Computed values

r2SCAN run on coincidence interface of tetragonal MoSi2(110) with TiN(001), 6:12 heterointerface supercell, azimuthal angle 1.7°, misfit strain of 2.7% and -3.8% accommodated in TiN (remark: not checked against measurements; an idealized interface; the partner is strained, as a thick film wouldn't be) finished: work of separation for cohesive failure in the MoSi2, leaving its interfacial layer bonded to the other side = 3.23 J m-2